Calculated properties

freestanding (010)-oriented monoclinic Hf0.5Zr0.5O2 (P21/c) thin film with a thickness of 6 cation layers, ordered in alternate Hf and Zr planes, both in-plane lattice constants strained by -1.5%, zero adsorbate coverage; r²SCAN+rVV10 (remark: not checked against measurements); modulus of the in-plane polar displacement uIP (cations relative to anions, slab centre) 0.030 Å; magnitude of the out-of-plane cation–anion polar displacement at the film center 0.006 Å
free-standing HfO2 slab (parent phase: tetragonal P42/nmc, orientation: (101), cation layers: 5), Miller indices refer to a 3.6 × 3.6 × 5.2 Å cell, 2 O per 45 Å² cell on each surface replaced by 2 F each; r²SCAN+rVV10 (remark: not checked against measurements; it may have no barrier to the lower form; only metastable); modulus of the in-plane polar displacement uIP (cations relative to anions, slab centre) 0.031 Å; magnitude of the out-of-plane cation–anion polar displacement at the film center 0.000 Å
free-standing (100) film of 3 cation layers cut from body-centred tetragonal (P42/mnm) GaN, Miller indices referred to a 5.5 × 5.5 × 3.2 Å cell, clean surface; r²SCAN+rVV10 (remark: not checked against measurements); modulus of the in-plane polar displacement uIP (cations relative to anions, slab centre) 0.021 Å; magnitude of the out-of-plane cation–anion polar displacement at the film center 0.000 Å
freestanding (-101)-oriented monoclinic ZrO2 (P21/c) thin film with a thickness of 8 cation layers, pristine surface, (1×2) cell; r²SCAN+rVV10 (remark: not checked against measurements); modulus of the in-plane polar displacement uIP (cations relative to anions, slab centre) 0.040 Å; magnitude of the out-of-plane cation–anion polar displacement at the film center 0.000 Å
free-standing (110) film of 7 cation layers cut from zinc blende (F-43m) AlN, Miller indices referred to a 4.4 × 4.4 × 4.4 Å cell, clean surface; r²SCAN+rVV10 (remark: not checked against measurements); modulus of the in-plane polar displacement uIP (cations relative to anions, slab centre) 0.023 Å; magnitude of the out-of-plane cation–anion polar displacement at the film center 0.000 Å
a free-standing (112) film of 6 cation layers cut from anatase (I41/amd) TiO2, with 1 × (3 O replaced by 2 N) on each face per 29 Å² cell; r²SCAN+rVV10 (remark: not checked against measurements); modulus of the in-plane polar displacement uIP (cations relative to anions, slab centre) 0.042 Å; magnitude of the out-of-plane cation–anion polar displacement at the film center 0.000 Å
free-standing (11-20) film of 4 cation layers cut from hexagonal (P-3m1) La2O3, Miller indices referred to a 3.9 × 3.9 × 6.1 Å cell, clean surface; r²SCAN+rVV10 (remark: not checked against measurements); modulus of the in-plane polar displacement uIP (cations relative to anions, slab centre) 0.107 Å; magnitude of the out-of-plane cation–anion polar displacement at the film center 0.000 Å
a free-standing (01-12) film of 3 cation layers cut from α (corundum, R-3c) Ga2O3, indexed on a 5.0 × 5.0 × 13.4 Å cell, bare; r²SCAN+rVV10 (remark: not checked against measurements); modulus of the in-plane polar displacement uIP (cations relative to anions, slab centre) 0.041 Å; magnitude of the out-of-plane cation–anion polar displacement at the film center 0.020 Å